Simulation summary

When Ba2La2Sb2O (I4/mmm) is calculated with r²SCAN+rVV10, the EFG tensor eigenvalue V$_{zz}$ for Ba is 2.69 ×10²¹ V/m², the Ba quadrupolar asymmetry parameter η$_Q$ is 0.00, the magnitude of the Ba quadrupole coupling constant is 15.4 MHz, the highest-frequency Ba NQR line is 7.68 MHz, the EFG tensor eigenvalue V$_{zz}$ for La is -16.6 ×10²¹ V/m² and the La quadrupolar asymmetry parameter η$_Q$ is 0.18.